First-principles data

## trigonal cesium antimony bromide [#164], structure relaxed with r2SCAN+rVV10
G0W0 and the Wannier-Mott model, for the lowest exciton, which may be dark or indirect results
remark: with the binding by the Wannier–Mott model
calculated optical energy gap: 2.98 eV
experiment: optical gap 2.3 eV (trigonal)